a substrate-free ZrO2 film with a thickness of 6 cation layers, cut parallel to the (001) plane of the polar Pca21 crystal (biaxially strained by -1.5%, bare surfaces, polar axis [001], surface polarity assigned as cut) was studied in r2SCAN+rVV10 (remark: not checked against measurements), where its excess energy of the equally strained parent bulk over the zero-strain bulk monoclinic polymorph (P21/c) equals 57.5 meV per cation.